- Au3Cu4 (space group Imm2), +1% biaxial strain in the (001) plane: EAM (force field) (remark: doubtful: it relaxed to a cell whose proportions differ from the given one's by over 8%) volume per atom 13.8 Å³ per atom